{"formula": "CdHgZnTe3", "sg": "P3m1, #156", "case": "neutral vacancy on the tellurium sublattice (V_Te) (site 1 of 6), 36-atom supercell, referenced to the pure elements", "xc": "r2SCAN+rVV10+SOC", "remark": "doubtful: it includes the strain energy of another functional's geometry", "formation energy [eV]": 2.1}
{"formula": "Cu2Ag3PdSn2", "sg": "Pm, #6", "xc": "DFT (r2SCAN)", "volume [Å³/atom]": 17}
{"formula": "CrRu3(11-20) surface", "sg": "P-6m2, #187", "case": "4.0 Å thick film", "xc": "hybrid DFT (HSE06)", "work function [eV]": 4.3}
{"formula": "CaAg3In", "sg": "I4mm, #107", "xc": "rev-vdW-DF2", "calculated band gap [eV]": 0.0}
{"formula": "Y3Au2Al7", "sg": "R-3m, #166", "xc": "hybrid DFT (HSE06)", "remark": "doubtful: it includes the strain energy of another functional's geometry", "formation energy [eV/atom]": -0.7}
{"formula": "In3BiTe4(100) surface", "sg": "I4/mmm, #139", "case": "15.6 Å thick film", "xc": "DFT (r2SCAN)", "mean distance to the nearest neighbour [Å]": 3.079, "distance between the film's outermost nuclei [Å]": 12.94, "shortest distance between two atoms [Å]": 2.986}
{"formula": "Ga2AsSb(100) surface", "sg": "P2_1, #4", "case": "11.4 Å thick film", "experiment": "bulk GaAs0.5Sb0.5 (alloy, F-43m): band gap = 0.81 eV", "xc": "HISS+SOC", "calculated band gap [eV]": 0.0}
{"formula": "Ca3Pt7Cu2", "sg": "C2/m, #12", "case": "neutral copper-on-calcium antisite defect (Cu_Ca) (16-fold site), 36-atom supercell, referenced to the pure elements", "xc": "DFT (PBEsol)", "formation energy [eV]": 3.1}
{"formula": "InCoF6", "sg": "R-3, #148", "xc": "DFT (PBEsol)", "density of states within about 0.4 eV of the Fermi level [states/eV per atom]": 0.485, "spin polarisation near the Fermi level [%]": -96.64, "largest spin moment on one atom [μB]": 3.087}
{"formula": "MnFeCo2Ni4", "sg": "C2/m, #12", "case": "rhenium on the manganese site (Re_Mn), 1/4 substitution", "xc": "DFT (PBEsol)", "lattice constant a [Å]": 8.552, "lattice constant b [Å]": 4.952, "lattice constant c [Å]": 4.968, "mean distance from the doped site to its 12 nearest neighbours [Å]": 2.476, "change in volume per atom [%]": 0.804}
{"formula": "HfZrS2Te2", "sg": "P2/m, #10", "xc": "r2SCAN+D3(BJ)-ATM", "volume [Å³/atom]": 27}
{"formula": "Rh3Ni4(001) surface", "sg": "I4/mmm, #139", "case": "12.2 Å thick film", "xc": "r2SCAN+rVV10", "net magnetic moment [μB/atom]": 0.9}